Ta4AlC3 MAX phase, Hg_Al defect, 25% Hg doping by r2SCAN → cell parameter a 3.131 Å, unit cell dimension c 24.30 Å, avg. dopant–NN distance (12 neighbors) 3.079 Å, volumetric strain based on volume per atom 0.993 %
K3Cl2Br (P-6m2, #187), Br_i[0] defect, cell size N_atoms = 24 by PBE0 (remark: doubtful) → total magnetic moment per cell 0.000 Bohr magnetons, maximum local spin moment 0.000 Bohr magnetons
RhCo (Pmmn) by SevenNet-0 (machine-learned potential) (remark: without LO-TO splitting) → maximum zone-center phonon frequency (no LO-TO splitting) 251 cm⁻¹
BaPtSi3(100) slab (I4mm, #107), thickness t = 4.4 Å by PBEsol → specific surface energy 0.99 J/m²
AlB2, slab cut parallel to the (11-20) plane, t ≈ 8 Å, outermost Al atoms replaced with Mg by SCAN → work function 4.29 eV
WTaS4 (P-6m2, #187), Ta_W[0] defect, 24-atom supercell, referenced to the pure elements by LDA (remark: doubtful: it includes the strain energy of another functional's geometry) → E_form -0.80 eV
layered perovskite Sr2VO4 by HSE03 → maximum local spin moment 0.811 Bohr magnetons
PtSb2(11-20) slab (P-3m1, #164), thickness t = 3.9 Å by PBEsol → specific surface energy 0.70 J/m²